Calculated properties

At the PBEsol on rescaled RPBE geometries level, the bound vacancy–bromine pair in cubic nickel [#225] (ferromagnetic) (remark: not checked against measurements; the small cell strains the interstitial, raising its energy) shows a log10 of the vacancies per host atom needed to trap half of the Br (100 °C) of -75.6, a log10 of the vacancies per host atom needed to trap half of the Br (400 °C) of -42.1 and a log10 of the vacancies per host atom needed to trap half of the Br (800 °C) of -26.5.